Simulation summary

In1 Sc1 Te3 [Cmc2$_{1}$, orthorhombic] by r2SCAN+D3(BJ) => volume per atom 33.1 Å³ per atom
Co2 Fe4 Ni3 Pt1 [Amm2, orthorhombic] by r2SCAN => volume per atom 11.7 Å³ per atom